DFT results

Mn on Mo's site at the top of the slip by 1/2[1-11] on (110) in Mo in Im-3m was studied in r2SCAN, where its magnetic moment of Mn (on the site nearest the fault plane) equals 3.40 μB and its magnetic moment of Mn (far from the fault) equals 3.34 μB. Ru-site Mn at the energy barrier top for 1/3[1̄21̄0] shear on (101̄0) in Ru (ruthenium) in P6₃/mmc was studied in r2SCAN, where its magnetic moment of Mn (on the site nearest the fault plane) equals 3.43 μB and its magnetic moment of Mn (far from the fault) equals 3.10 μB. W-site Mn in WN (tungsten mononitride) in Pm3̄m was studied in RPBE on r2SCAN geometries, where its magnetic moment of Mn equals 1.63 μB. Manganese as a solute on the (111) face of Cu (copper) in Fm3̄m (stepped (332) slab, no reconstruction, step type: B (close-packed, triangular microfacet), terrace width: 11.7 Å, coverage: 1 Mn per 7.6 Å of step, adatom site: terrace hcp) was studied in RPBE on rescaled PBEsol geometries, where its magnetic moment of Mn equals 4.3 μB. Mnᵢ migration in Ti₂N (dititanium nitride) in P4₂/mnm was studied in r2SCAN, where its magnetic moment of Mn (at the transition state) equals 0.44 μB, its relaxation volume (at the transition state) equals 10.1 Å³, its shortest Mn-Ti distance (at the transition state) equals 2.07 Å and its shortest Mn-N distance (at the transition state) equals 2.16 Å. Within RPBE on r2SCAN geometries, Mn migration by the vacancy mechanism in TaSi2 in P6222 (on Ta's site, paired with a vacancy of Ta) is found to have a magnetic moment of Mn (at the transition state) of 1.68 μB. Within optB86b-vdW on r2SCAN geometries, Mn diffusion via vacancies in TiC (titanium carbide) in Fm3̄m (on the C sublattice, in a pair with one C vacancy) is found to have a magnetic moment of Mn (in the lowest state) of 1.31 μB. Mnᵢ migration in TiSi₂ (titanium disilicide) in Fddd (c > b > a) was studied in RPBE on r2SCAN geometries, where its magnetic moment of Mn (at the transition state) equals 1.07 μB.